{"formula": "PtMoSe3Te", "sg": "No. 156", "xc": "MACE-MPA-0 (machine-learned potential)", "remark": "doubtful: it includes the strain energy of another functional's geometry", "formation energy [eV per atom]": -0.23}
{"formula": "BaV2P4O14", "sg": "No. 2", "xc": "PBE+U", "formation energy [eV per atom]": -2.87}
{"formula": "Y3LaO6", "sg": "No. 146", "xc": "GGA-PBEsol", "remark": "doubtful: it includes the strain energy of another functional's geometry", "formation energy [eV per atom]": -3.60}
{"formula": "ordered Bi2Se0.75S0.25", "sg": "No. 156", "xc": "MS2", "remark": "doubtful: it includes the strain energy of another functional's geometry", "formation energy [eV per atom]": -0.13}